Simulation summary

## NaFe2F6 (P42nm)
r2SCAN+U results
E$_{form}$: -2.71 eV atom⁻¹

## cubic IrGd (Fm$\bar{3}$m)
r2SCAN results
E$_{form}$: -0.43 eV atom⁻¹

## Li3Ag4F5 (P-3m1)
r2SCAN results
E$_{form}$: -2.00 eV atom⁻¹

## hexagonal PdSrLiH$_{3}$ (P6$_{3}$/mmc)
r2SCAN results
E$_{form}$: -0.52 eV atom⁻¹

## monoclinic ThCuKSe$_{3}$ (P2$_{1}$/m)
r2SCAN results
E$_{form}$: -1.51 eV atom⁻¹

## tetragonal MnNiK$_{2}$Cl$_{6}$ (P4/mmm)
r2SCAN+U+rVV10 results
E$_{form}$: -1.69 eV atom⁻¹

## cubic cesium tin bromide (CsSnBr$_{3}$) (Im$\bar{3}$)
r2SCAN+rVV10 results
E$_{form}$: -1.35 eV atom⁻¹

## tetragonal Pb$_{3}$Mg$_{5}$Cs$_{2}$ (I4/mmm)
r2SCAN results
E$_{form}$: -0.24 eV atom⁻¹

## orthorhombic Cu$_{3}$Ni$_{4}$Y$_{12}$ (Immm)
r2SCAN results
E$_{form}$: -0.19 eV atom⁻¹

## tetragonal magnesium metaborate (MgB$_{2}$O$_{4}$) (I$\bar{4}$)
HSE06 results
E$_{form}$: -2.62 eV atom⁻¹

## triclinic Te$_{8}$IBr (P1)
rev-vdW-DF2 results
E$_{form}$: 0.03 eV atom⁻¹

## hexagonal AlIrV (P6$_{3}$/mmc)
PBE results
E$_{form}$: -0.55 eV atom⁻¹

## scheelite-type ZnCaF$_{4}$
r2SCAN+rVV10 results
E$_{form}$: -3.44 eV atom⁻¹

## orthorhombic BeSiF$_{6}$ (Imm2)
r2SCAN0 results
E$_{form}$: -3.44 eV atom⁻¹

## rhombohedral RhSc$_{3}$O$_{6}$ (R3)
r2SCAN+rVV10 results
E$_{form}$: -3.12 eV atom⁻¹

## rhombohedral Fe$_{4}$TaGe$_{2}$ (R3m)
PBE results
E$_{form}$: -0.18 eV atom⁻¹

## monoclinic Ba$_{2}$LiB$_{5}$O$_{10}$ (P2$_{1}$/m)
r2SCAN results
E$_{form}$: -2.85 eV atom⁻¹

## Sr2FeTcO6 (C2/m)
r2SCAN results
E$_{form}$: -2.33 eV atom⁻¹

## Ba2Ga3PbH3 (P3m1)
r2SCAN results
E$_{form}$: -0.55 eV atom⁻¹

## orthorhombic AlLiSi$_{2}$N$_{4}$ (Pmn2$_{1}$)
PBE results
E$_{form}$: -1.15 eV atom⁻¹

## orthorhombic BaAsCl (Pnma)
PBE results
E$_{form}$: -1.65 eV atom⁻¹

## KSrTiRuO6 (F-43m)
r2SCAN results
E$_{form}$: -2.43 eV atom⁻¹

## orthorhombic Cr$_{2}$KF$_{7}$ (Imma)
r2SCAN+U results
E$_{form}$: -3.02 eV atom⁻¹

## tetragonal Ni$_{2}$BeOF$_{4}$ (I4$_{1}$/amd)
r2SCAN+U results
E$_{form}$: -2.39 eV atom⁻¹